First-principles data

O-precovered Ru(0001) (0.25 ML, hcp sites, 2×2), surface Ru atom (bonded to O and 9 Ru, and to O of the adsorbate; 1.1 Å below the adsorbate-free surface's top heavy atom) beside intact adsorbed Si(nPr)(OMe)3, adsorbed at an areal density of 0.57/nm² by r²SCAN on r²SCAN+rVV10 geometries → ground-state partial charge on Ru from Bader analysis 0.34 e, Bader charge on core-ionised Ru, counting the hole's positive charge 0.02 e